According to PBEsol on r²SCAN+rVV10 geometries, a free-standing (101) film of 5 cation layers cut from tetragonal (P42/nmc) ZrO2 (indexed on a 3.6 × 3.6 × 5.2 Å cell, with 6 H2O taken up on each face per 45 Å² cell) (remark: not checked against measurements; some molecules are loosely bound and turn easily; sensitive to the arrangement of H) has an absolute difference in E_vac between the top and bottom surfaces of 0.01 eV. According to r²SCAN+rVV10, a free-standing (110) film of 8 cation layers cut from polar orthorhombic (Pca21) Hf0.5Zr0.5O2 (polar axis c, Hf and Zr in alternate planes, with 4 H2O taken up on each face per 37 Å² cell) (remark: not checked against measurements; some molecules are loosely bound and turn easily; sensitive to the arrangement of H) has an absolute difference in E_vac between the top and bottom surfaces of 0.00 eV and a change in ionization potential relative to the bare film (from the bulk VBM, averaged over both surfaces) of 0.63 eV. At the PBEsol on r²SCAN+rVV10 geometries level, a slab model of the monoclinic HfO2 (100) surface (P21/c, free-standing, 6 cation layers) (adsorbate density 4 H2O/27 Å² on each face) (remark: not checked against measurements; some molecules are loosely bound and turn easily; sensitive to the arrangement of H) shows an absolute difference in E_vac between the top and bottom surfaces of 0.01 eV. According to LDA on r²SCAN+rVV10 geometries, the 4-cation-layer unsupported (101) slab of anatase TiO2 (space group I41/amd) (2×1 slab, coverage of 2 HF per 39 Å² on each face) (remark: not checked against measurements; sensitive to the arrangement of H) has an absolute difference in E_vac between the top and bottom surfaces of 0.00 eV. At the r²SCAN+rVV10 level, a free-standing (010) film of 10 cation layers cut from β (C2/m) Ga2O3 (indexed on a 12.2 × 3.0 × 5.8 Å cell, with 3 × (O replaced by NH) on each face per 69 Å² cell) (remark: not checked against measurements; sensitive to the arrangement of H) shows an absolute difference in E_vac between the top and bottom surfaces of 0.00 eV. At the PBEsol on r²SCAN+rVV10 geometries level, an isolated ZnO(10-10) slab of 6 cation planes built from the P6_3mc wurtzite phase (2×1 slab, coverage of 1 NH3 per 34 Å² on each face) (remark: not checked against measurements; sensitive to the arrangement of H) shows an absolute difference in E_vac between the top and bottom surfaces of 0.02 eV. At the PBEsol on r²SCAN+rVV10 geometries level, a free-standing (01-11) film of 6 cation layers cut from hexagonal (P-3m1) La2O3 (Miller indices referred to a 3.9 × 3.9 × 6.1 Å cell, 2×1 surface cell, 3 HCl adsorbed per 55 Å² cell on each surface) (remark: not checked against measurements; sensitive to the arrangement of H) shows an absolute difference in E_vac between the top and bottom surfaces of 0.05 eV.